Calculated properties

| compound | symmetry | case | method | remark | principal component of A(¹⁷O) with the smallest absolute value [MHz] | ¹⁷O principal hyperfine coupling constant (middle by magnitude) [MHz] | largest-magnitude principal value of the ¹⁷O hyperfine tensor [MHz] | core-polarization contribution to the ¹⁷O isotropic hyperfine coupling constant [MHz] |
|---|---|---|---|---|---|---|---|---|
| cubic Y2O3 | Ia-3 | Ca on Y's site next to N on O's site, charge -1, spin 1/2, on the Y site with 6 O at a mean 2.28 Å, about C1 symmetry, nucleus: O with 3 Y at 2.23 to 2.29 Å and 1 Ca at 2.31 Å, 3.03 Å from the atom with the most spin | HSE | - | -1.42 | -1.45 | -9.83 | 2.09 |
| beta-Ga2O3 | C2/m | Ti on Ga's site next to interstitial O, charge 0, spin 1/2, on the Ga site with 6 O at a mean 2.00 Å, about C1 symmetry, nucleus: O with 2 Ga at 1.88 to 1.94 Å, 1 Ti at 1.95 Å and 1 O at 1.97 Å, 1.97 Å from the atom with the most spin | HSE | this charge is never the stable one | -5.84 | -7.40 | -171 | 47.5 |
| HfSiO4 | I41/amd | Al on Si's site next to P on Si's site, charge +1, spin 1/2, about Cs symmetry, nucleus: O with 1 Al at 1.81 Å and 2 Hf at 2.20 to 2.33 Å, with the most spin | HSE | - | 76.5 | 78.5 | -299 | 106 |
| monoclinic hafnia | P2_1/c | Al(Hf)-Al(Hf) associate, charge -1, spin 1/2, about C1 symmetry, nucleus: O with 1 Al at 1.95 Å and 2 Hf at 2.01 to 2.03 Å, 2.54 Å from the atom with the most spin | HSE | this charge is never the stable one | 0.04 | -0.10 | -18.3 | 4.83 |